compound; space group; case; theory; remark; result
La2O3(0001) (hexagonal, hydroxylated, 10.0 OH/nm²); -; "surface O atom (bonded to 3 La, and to Al of the adsorbate; 0.3 Å below the adsorbate-free surface's top heavy atom) beside the adsorbed product of the step O-AlCl2* + H2O → O-AlCl(OH)* + HCl (earlier: AlCl3 monomer binds at O-H and loses Cl as HCl), at a coverage of 0.83/nm²"; r²SCAN ΔSCF on r²SCAN+rVV10 geometries; "its lab check passed, but had no case like this; one of several forms of this termination; the surface is metastable, as it has a lower form; the substrate's O line converged slowly; the product may have lower forms; a little less sure, as it converged slowly"; "oxygen 1s core-electron binding energy shift (ΔCEBE) from the same level in the substrate 0.75 eV; final-state relaxation term in BE(O 1s) − BE(substrate O 1s) 0.74 eV"
reaction Rh(EtCp)(cod)* → Rh(cyclo[C(CHCH3)CHCHCHCH])(cod)* + H* on Rh(111) precovered with 5.7 NH per nm²; -; 1.57 nm² cell, cod: 1,5-cyclooctadiene; optB88-vdW//rev-vdW-DF2; "the same calculation in rev-vdW-DF2 missed its lab check on clean surfaces' barriers; it binds differently on the clean surface"; ΔETS relative to the clean surface (gas-phase reference for both) 1.37 eV
(101)-oriented alpha-cristobalite SiO2 with 4.9 Q3 Si-OH surface sites per nm²; -; "band of the Si-O stretch of OH bonded to Si (mixed with the wag of CH2 bonded to C and Ru; motion of the slab's own bonds; the higher in wavenumber of 2 such; one mode per cell) at the reacting site after the step O-H* + Ru(EtCp)(dmpd) → O-Ru(dmpd)* + EtCpH (dmpd = 2,4-dimethylpentadienyl), cell area 1.6 nm²"; r²SCAN+rVV10; "such values missed their lab check in r2SCAN+rVV10; the product may have lower forms"; harmonic normal-mode frequency 962 1/cm
dissociative (e,2e) ionization of gas-phase Fe(CO)3(OH2) to H2O⁺ and neutral Fe(CO)3; -; -; CCSD(T)//ωB97X-D3(BJ); "not checked against measurements; some of this molecule's thresholds have a large triples correction; spin-contaminated"; thermodynamic threshold (T = 0 K) 13.44 eV
ZrO2 (Pca2₁) doped with Ti at 12.5% of the cation sublattice; -; Zr28Ti4O64 SQS supercell, one configuration, matched to the polar phase's (001) plane at -2% biaxial strain, own lowest-energy orientation; HSE06 on r²SCAN+rVV10 geometries; not checked against measurements; total energy difference with respect to the Pca2_1 ferroelectric film -16.7 meV per formula unit
ZrHfO4; #7; F–La defect pair (F_O–La_Hf), polar orthorhombic phase, Hf and Zr in alternate (001) planes, charge +1, spin 1/2, on the O site with 1 Hf and 2 Zr at a mean 2.11 Å, about C1 symmetry, nucleus: O with 1 O at 2.07 Å, 2 Hf at 2.20 to 2.25 Å and 2 Zr at 2.21 to 2.35 Å, 2.07 Å from the atom with the most spin; HSE; a lower, rearranged state exists; l = 1 component of the spin population in the atom's PAW sphere 0.351 electrons
a-InGaZnO (In:Ga:Zn = 4:1:1); -; "O atom (bonded to 2 In and 1 Zn; 3.29 Å from the defect) at an O vacancy (charge 0; the missing O was bonded to 3 In; nearest metals In at 1.7 Å, In at 2.1 Å, In at 2.5 Å, In at 3.1 Å and In at 3.1 Å)"; r²SCAN; "not checked against measurements; a learned potential made the glass; it may ionize in a larger cell; with the core hole its sign may differ"; "initial-state ΔBE(O 1s) vs. the O mean in the defect-free film -0.15 eV; initial-state O 1s core-level binding energy shift relative to the same atom in the defect-free structure 0.08 eV"
amorphous InZnO_x (In/Zn = 1/3); -; "Zn atom (bonded to 4 O; 3.18 Å from the defect) at interstitial H (charge +1; as a hydroxyl; nearest metals Zn at 2.3 Å, Zn at 2.5 Å, In at 2.6 Å, In at 2.9 Å and Zn at 2.9 Å)"; r²SCAN; "such values missed their lab check; a learned potential made the glass; includes a lasting rearrangement of the glass"; "C_Q (e²qQ/h) of ⁶⁷Zn -9.9 MHz; EFG asymmetry parameter η 0.66"
Si(100)-(2×1):Br with one Br on each dimer atom; -; "etch step (*Si)2SiBr2 + Cl(g) → (*Si)SiBr2Cl + *Si• (Cl• breaking the Si-Si back bond; once the site has reacted with 1 Br2), 1.18 nm² surface cell"; HSE06-D3(BJ)//r²SCAN+rVV10 with a ωB97M-V cluster correction; "not checked against measurements; includes the strain of a crowded layer; one ligand starts as a bridge to another atom; without the halogen atom's spin-orbit coupling"; pre-reaction adsorption energy, negative for a bound state -0.36 eV
(0001) face of beta-Si3N4 carrying 6.0 NH2 sites and 6.0 NH sites per nm²; -; "band of the scissor of CH2 bonded to C and N (mixed with the antisymmetric deformation of CH3 bonded to N; antisymmetric deformation of CH3 bonded to C; one mode per cell) at the reacting site after the step N-Hf(NH2)(NEtMe)2* + NH3 → N-Hf(NH2)2(NEtMe)* + HNEtMe (earlier: Hf(NEtMe)4 binds at N-H and loses NEtMe as HNEtMe, then NH3 replaces the grafted group's NEtMe with NH2, releasing HNEtMe), cell area 1.5 nm²"; rev-vdW-DF2; "not checked against measurements; the product may have lower forms"; IR intensity per cell with the field normal to the surface 0.0 km/mol
gaseous Si(nBu)Cl2; -; name: butyldichlorosilicon; G0W0@ωB97X-D3(BJ)//ωB97X-D3(BJ); not checked against measurements; "IE of occupied level 13, numbered from the top with degenerate levels merged 15.2 eV; IE of occupied level 14, numbered from the top with degenerate levels merged 16.2 eV; IE of occupied level 15, numbered from the top with degenerate levels merged 16.8 eV; IE of occupied level 16, numbered from the top with degenerate levels merged 17.1 eV; IE of occupied level 17, numbered from the top with degenerate levels merged 19.7 eV; IE of occupied level 18, numbered from the top with degenerate levels merged 21.2 eV"
fluorinated anatase TiO2(101) with an F coverage of 10.3 nm⁻²; -; ligand transfer F* + AlCl(CH3)2 → CH3* + AlFCl(CH3), which hands CH3 to a top Ti atom (originally bonded to 4 O and 2 F), 1.16 nm² surface cell; RPBE//r²SCAN+rVV10; "not checked against measurements; its electronic state is in doubt; the path was followed in a higher electronic state"; pre-reaction adsorption energy, negative for a bound state 0.00 eV
tetragonal GeO2; -; interstitial Pt (Pt_i), growth conditions chosen to minimise the dopant's formation energy, Pt chemical potential 0 eV referenced to the element; r²SCAN with HSE06 band edges; "a lower state may be missing; an unsure finite-size correction; not checked against measurements"; "formation energy at the VBM for charge state +4 -0.39 eV; formation energy at the VBM for charge state +3 1.17 eV"
amorphous Si2N2O; -; reaction Si-O + CH3OH → Si-OCH3 + H-O of one molecule with one Si-O bond, at one 1.63 Å bond picked for a low transition state, with the attacked Si bonded to 3 O and 1 N, and the leaving O to 2 Si at an angle of 122° to the bond; PBE0-D3(BJ) on r²SCAN+rVV10 geometries; "a learned potential made the glass; the attacked bond doesn't fully break"; "theoretical band gap Eg at Γ for the transition structure 5.97 eV; theoretical zone-center band gap of the reacted supercell 5.92 eV"
Mo(N(CH3)2)4* ⟶ Mo(N(CH3)2)3* + N(CH3)2* over Mo(321) with preadsorbed Si at 5.4 atoms nm⁻²; -; surface cell area 1.67 nm²; harmonic transition-state theory on RPBE//rev-vdW-DF2; "the barrier may be too high, as the path starts above the reactants' lowest state; only an estimate, as no saddle converged; may be too fast, as any rise to the separated fragments isn't counted; the reactant is unbound in this method, so this means little"; "log10(kf/s⁻¹) at 200 °C 3.8; log10(kf/s⁻¹) at 300 °C 5.5; log10(kf/s⁻¹) at 400 °C 6.7"
(0001) face of wurtzite-structure ZnO after hydroxylation, carrying 5.6 OH bridges per nm²; -; "O atom (bonded to H and O, and to Zn of the surface; donating an H bond to O; one of 2 alike) of intact adsorbed H2O2, at a coverage of 0.92/nm²"; HSE06 ΔSCF on r²SCAN+rVV10 geometries; "the slab has an unscreened polarization field; the slab's own field lowers the top's lines by roughly 0.2 eV against the substrate's; at best metastable, as a reacted form is lower; a bond of the surface opens; less sure, as electrons probably drifted into a level that the hole pulls down"; "BE(O 1s) relative to E_vac of the surface prior to adsorption (single-line experimental calibration) 535.90 eV; oxygen 1s core-electron binding energy shift (ΔCEBE) from the same level in the substrate 2.78 eV"
gaseous MnBr(CO)3; -; name: bromotricarbonylmanganese; CCSD(T)//ωB97X-D3(BJ); "not checked against measurements; a large triples correction"; AIE 7.25 eV
amorphous In-Ga oxide (In:Ga = 3:1); -; "Ga atom (bonded to 5 O; 3.92 Å from the defect) at an O vacancy (charge +2; the missing O was bonded to 2 In and 1 Ga; nearest metals In at 2.3 Å, Ga at 2.3 Å, In at 2.4 Å, Ga at 3.2 Å and In at 3.4 Å)"; LAK on r²SCAN geometries; "such values missed their lab check; a learned potential made the glass; includes a lasting rearrangement of the glass; the sign means little, as η is near 1"; ⁷¹Ga C_Q 10.2 MHz
amorphous GaZnO_x (Ga/Zn = 2/1); -; "O atom (bonded to 2 Ga and 1 Zn; 3.59 Å from the defect) at interstitial H (charge -1; as a hydroxyl; nearest metals Ga at 2.4 Å, Ga at 2.6 Å, Ga at 2.8 Å, Ga at 2.9 Å and Ga at 3.1 Å)"; LAK on r²SCAN geometries; "such values missed their lab check; a learned potential made the glass; metals trap two of the electrons"; NQCC C_Q for ¹⁷O 5.30 MHz
interstitial F in a non-crystalline In-Ga-Zn mixed oxide (In:Ga:Zn = 3:1:1 by moles of metal); -; site where it relaxes to a fluoride ion in the -1 charge state, d(F–In) = 2.24, 2.35, 2.47 Å, EF = EC, μ_F = ½E(F2); HSE; "a learned potential made the glass; not checked against measurements; one site in one model"; defect formation energy, q = -1 -3.02 eV
dissociation of adsorbed PH2 into PH* and H* on Al-terminated NiAl(100); -; -; harmonic transition-state theory on r²SCAN+rVV10//rev-vdW-DF2; the same calculation in rev-vdW-DF2 missed its lab check on barriers; "log10(kf/s⁻¹) at 200 °C 6.4; log10(kf/s⁻¹) at 300 °C 7.6; log10(kf/s⁻¹) at 400 °C 8.5; log10 of the reverse rate coefficient in s⁻¹ per surface site at 300 °C, for unit coverages of the reacting species -1.3"
gaseous ZnCl(OCH2CF3); -; name: chloro(2,2,2-trifluoroethoxo)zinc; binary-encounter-Bethe (BEB) theory on G0W0 levels//ωB97X-D3(BJ); this method missed its lab check; peak total electron-impact ionisation cross-section 14.7 Å²
Ga at the Cu/TaN coincidence phase boundary, (111) plane of Cu against the N-terminated (0001) plane of WC-type TaN; -; solute occupying an Cu site 2.9 Å from the interface plane, one per 0.66 nm², surface cells matched 4:3, rotated by 30°, TaN strained -0.6% and -0.6%; r²SCAN; "not checked against measurements; an idealized interface, with no sites tried inside the TaN"; segregation energy ΔE_seg from a bulk Cu substitutional site (negative if bound) 0.02 eV
the reaction TiCpCl3(g) + 4/3 NH3(g) → TiN(s) + CpH(g) + 1/6 N2(g) + 3 HCl(g); -; -; rev-vdW-DF2; this method missed its lab check, putting depositions too far uphill; "reaction energy without zero-point or thermal corrections 2.16 eV; free energy of reaction, ΔGr, at 200 °C and a partial pressure of 1 bar for each gas 0.72 eV; free energy of reaction, ΔGr, at 300 °C and a partial pressure of 1 bar for each gas 0.49 eV; free energy of reaction, ΔGr, at 400 °C and a partial pressure of 1 bar for each gas 0.27 eV"
o-HfO2; #29; N–Sc defect pair (N_O–Sc_Hf), charge +1, spin 1/2, on the O site with 3 Hf at a mean 2.10 Å, about C1 symmetry, nucleus: O with 4 Hf at 2.12 to 2.29 Å, 2.5 Å from the atom with the most spin; HSE; the electron may be partly the host's own; "Fermi contact hyperfine coupling a_iso of ¹⁷O -6.69 MHz; electron–nuclear dipolar coupling constant T for ¹⁷O (A∥ = A_iso + 2T) -2.94 MHz; e²qQ/h for ¹⁷O -1.49 MHz; EFG asymmetry parameter η 0.71; spin-up minus spin-down electron count in the atom's Voronoi cell 0.015 electrons; PAW-sphere s spin population of the atom 0.001 electrons"
reaction Ru(CH2CHCHCH2)(PhEt)* → Ru(CH2CHCHCH2)* + PhEt* on Ru(0001) precovered with 7.5 NH per nm²; -; 1.59 nm² cell, PhEt: ethylbenzene; r²SCAN+rVV10//rev-vdW-DF2; "the same calculation in rev-vdW-DF2 missed its lab check on clean surfaces' barriers; the layer has a lower arrangement that the search missed; the saddle has no imaginary mode on a rigid slab; the top lies below the separated reactants or products"; "transition-state energy referenced to the vapor-phase reactant -2.18 eV; ΔETS relative to the clean surface (gas-phase reference for both) 1.64 eV"
a-InGaZnO (In:Ga:Zn = 1:1:4); -; "O atom (bonded to 1 In and 2 Zn; 3.33 Å from the defect) at an O vacancy (charge 0; the missing O was bonded to 1 In and 2 Zn; nearest metals Zn at 1.6 Å, Zn at 1.7 Å, In at 1.8 Å, Zn at 2.8 Å and In at 3.0 Å)"; r²SCAN; "such values missed their lab check; a learned potential made the glass; the sign means little, as η is near 1"; "NQCC C_Q for ¹⁷O -3.38 MHz; EFG asymmetry parameter η 0.99"
the reaction HCOOH* → HCO* + OH* on Ir(111) precovered with 2.9 CH2CHCH2 per nm²; -; 1.03 nm² cell; optB88-vdW//rev-vdW-DF2; "the same calculation in rev-vdW-DF2 missed its lab check on clean surfaces' barriers; any barrier to entering the layer is left out"; transition-state energy referenced to the vapor-phase reactant -0.29 eV
S on Si's site with added H near the interface of SiO2 on Si0.75Ge0.25(001) strained to Si; -; 3.9 Å into the Si0.75Ge0.25 from interface 1; HSE; "one site in one model; not checked against measurements"; "H binding energy (positive if bound) relative to interstitial H 8.3 Å into Si0.75Ge0.25, Fermi level at the Si0.75Ge0.25 VBM 1.62 eV; energy gained by moving H from an interstitial site 8.3 Å into Si0.75Ge0.25 to the bound site, EF at the gap centre of Si0.75Ge0.25 2.07 eV; binding energy of H (positive for bound) referenced to the H interstitial 8.3 Å deep in Si0.75Ge0.25, EF at the conduction-band minimum of Si0.75Ge0.25 1.38 eV"
glassy Ga2O3; -; "O atom (bonded to 3 Ga; 3.05 Å from the defect) at an O vacancy with one H 2.6 Å away (charge -1; as H on metal; the missing O was bonded to 4 Ga; the metals nearest to the vacant site are Ga at 1.5 Å, Ga at 1.8 Å, Ga at 2.3 Å, Ga at 2.3 Å and Ga at 3.3 Å)"; r²SCAN; "such values missed their lab check; a learned potential made the glass; metals trap two of the electrons"; "NQCC C_Q for ¹⁷O 4.94 MHz; EFG asymmetry parameter η 0.26"
Mo3Al8; #12; added Mo atom, on the Al sublattice, displacing the host Al, monoclinic cell with β = 101°; LAK + defect scattering theory; "not checked against measurements; only the initial slope, as a whole at.% may add far less; may not be converged with the cell's size; less reliable, as a host atom has left its site"; direction-averaged residual resistivity per atomic percent in the dilute limit 11800 μΩ cm per at.%
gaseous CrCpF; -; name: (cyclopentadienyl)fluorochromium; ωB97M-V//ωB97X-D3(BJ); -; "contribution of chromium 3d atomic orbitals to the molecular orbital that loses an electron on vertical ionization 52 %; contribution of carbon 2p atomic orbitals to the molecular orbital that loses an electron on vertical ionization 38 %; contribution of fluorine 2p atomic orbitals to the molecular orbital that loses an electron on vertical ionization 6 %; r_rms (ionized orbital, vertical ionization) 1.6 angstrom"